One Kr atom in InGaZnO4 glass (diffusion bottleneck in a single cell, its center 1.64 Å from the closest atom of the guest-free glass, closest contact d(Kr–Zn) = 2.60 Å) was studied in r2SCAN+rVV10 (remark: a learned potential made the glass; bonds of the glass change; the gas only turns or shifts at the saddle; one of the path's saddles is unconfirmed, so the barrier may be too low; a lower path may be missing), where its length of the hop over the barrier equals 0.7 Å, its largest net move of an atom of the glass in the hop over the barrier equals 1.8 Å, its barrier of that single hop from its shallower side (at coarser settings) equals 0.51 eV and its barrier of that single hop from its deeper side (at coarser settings) equals 1.31 eV.

Within r2SCAN+rVV10, one Ne atom in Al2SiO5 glass (at one cell's bottleneck, in a ring of 3 Al, 3 Si and 6 O atoms, centred 1.69 Å from the nearest atom of the undisturbed glass, closest contact Ne to O 2.36 Å) (remark: a learned potential made the glass) is found to have a length of the hop over the barrier of 5.1 Å, a largest net move of an atom of the glass in the hop over the barrier of 0.1 Å, a barrier of that single hop from its shallower side (at coarser settings) of 0.89 eV and a barrier of that single hop from its deeper side (at coarser settings) of 1.15 eV.

One Ne atom in Al3O3N glass (at one cell's bottleneck, in a ring of 5 Al, 1 N and 4 O atoms, centred 1.07 Å from the nearest atom of the undisturbed glass, closest contact Ne to Al 2.10 Å) was studied in r2SCAN+rVV10 (remark: a learned potential made the glass; bonds of the glass change), where its length of the hop over the barrier equals 2.3 Å, its largest net move of an atom of the glass in the hop over the barrier equals 1.5 Å, its barrier of that single hop from its shallower side (at coarser settings) equals 0.40 eV and its barrier of that single hop from its deeper side (at coarser settings) equals 1.98 eV.

Within r2SCAN+rVV10, one Xe atom in a-Si:H with C_H = 10 at.% (simulation cell: H12Si108) (at one cell's bottleneck, in a ring of 16 Si atoms, centred 1.33 Å from the nearest atom of the undisturbed glass, closest contact Xe to H 2.43 Å) (remark: a learned potential made the glass) is found to have a length of the hop over the barrier of 5.8 Å, a largest net move of an atom of the glass in the hop over the barrier of 0.5 Å, a barrier of that single hop from its shallower side (at coarser settings) of 2.12 eV and a barrier of that single hop from its deeper side (at coarser settings) of 2.60 eV.

Within r2SCAN+rVV10, one Kr atom in amorphous HfAl2O5 (at one cell's bottleneck, in a ring of 4 Al, 2 Hf and 6 O atoms, centred 1.14 Å from the nearest atom of the undisturbed glass, closest contact Kr to O 2.47 Å) (remark: a learned potential made the glass; bonds of the glass change; one of the path's saddles is unconfirmed, so the barrier may be too low; a lower path may be missing) is found to have a length of the hop over the barrier of 2.0 Å, a largest net move of an atom of the glass in the hop over the barrier of 1.7 Å, a barrier of that single hop from its shallower side (at coarser settings) of 1.07 eV and a barrier of that single hop from its deeper side (at coarser settings) of 1.95 eV.

Within r2SCAN+rVV10, one He atom in GeSe glass (at one cell's bottleneck, in a ring of 11 Ge and 8 Se atoms, centred 2.29 Å from the nearest atom of the undisturbed glass, closest contact He to Ge 2.53 Å) (remark: a learned potential made the glass) is found to have a length of the hop over the barrier of 4.2 Å, a largest net move of an atom of the glass in the hop over the barrier of 0.5 Å, a barrier of that single hop from its shallower side (at coarser settings) of 0.21 eV and a barrier of that single hop from its deeper side (at coarser settings) of 0.33 eV.

Within r2SCAN+rVV10, one Ne atom in SnO2 glass (at one cell's bottleneck, in a ring of 5 Sn and 5 O atoms, centred 1.64 Å from the nearest atom of the undisturbed glass, closest contact Ne to O 2.19 Å) (remark: a learned potential made the glass) is found to have a length of the hop over the barrier of 5.0 Å, a largest net move of an atom of the glass in the hop over the barrier of 0.3 Å, a barrier of that single hop from its shallower side (at coarser settings) of 0.82 eV and a barrier of that single hop from its deeper side (at coarser settings) of 2.12 eV.

One NH3 molecule in TiSi2O6 glass (at one cell's bottleneck, in a ring of 5 Ti, 7 Si and 12 O atoms, centred 1.95 Å from the nearest atom of the undisturbed glass, closest contact H to O 2.20 Å) was studied in r2SCAN+rVV10 (remark: a learned potential made the glass; a lower path may be missing), where its length of the hop over the barrier equals 2.2 Å, its largest net move of an atom of the glass in the hop over the barrier equals 0.8 Å, its barrier of that single hop from its shallower side (at coarser settings) equals 0.58 eV and its barrier of that single hop from its deeper side (at coarser settings) equals 1.05 eV.

Within r2SCAN+rVV10, one CO2 molecule in GeS2 glass (diffusion bottleneck in a single cell, its center 2.53 Å from the closest atom of the guest-free glass, closest contact d(O–S) = 2.82 Å) (remark: a learned potential made the glass) is found to have a length of the hop over the barrier of 5.7 Å, a largest net move of an atom of the glass in the hop over the barrier of 1.0 Å, a barrier of that single hop from its shallower side (at coarser settings) of 0.09 eV and a barrier of that single hop from its deeper side (at coarser settings) of 0.67 eV.

One Ar atom in amorphous Ta3N5 (at one cell's bottleneck, in a ring of 5 Ta and 5 N atoms, centred 0.77 Å from the nearest atom of the undisturbed glass, closest contact Ar to N 2.65 Å) was studied in r2SCAN+rVV10 (remark: a learned potential made the glass; bonds of the glass change; a lower path may be missing), where its length of the hop over the barrier equals 3.3 Å, its largest net move of an atom of the glass in the hop over the barrier equals 0.8 Å, its barrier of that single hop from its shallower side (at coarser settings) equals 0.39 eV and its barrier of that single hop from its deeper side (at coarser settings) equals 1.57 eV.

One Kr atom in Zr2Al2O7 glass (diffusion bottleneck in a single cell, its center 0.89 Å from the closest atom of the guest-free glass, closest contact d(Kr–O) = 2.59 Å) was studied in r2SCAN+rVV10 (remark: a learned potential made the glass; bonds of the glass change; the gas only turns or shifts at the saddle; a lower path may be missing), where its length of the hop over the barrier equals 0.2 Å, its largest net move of an atom of the glass in the hop over the barrier equals 2.0 Å, its barrier of that single hop from its shallower side (at coarser settings) equals 0.65 eV and its barrier of that single hop from its deeper side (at coarser settings) equals 1.51 eV.

One He atom in MgSiO3 glass (at one cell's bottleneck, in a ring of 2 Mg, 3 Si and 5 O atoms, centred 1.82 Å from the nearest atom of the undisturbed glass, closest contact He to Mg 1.88 Å) was studied in r2SCAN+rVV10 (remark: a learned potential made the glass), where its length of the hop over the barrier equals 6.0 Å, its largest net move of an atom of the glass in the hop over the barrier equals 0.3 Å, its barrier of that single hop from its shallower side (at coarser settings) equals 0.10 eV and its barrier of that single hop from its deeper side (at coarser settings) equals 0.79 eV.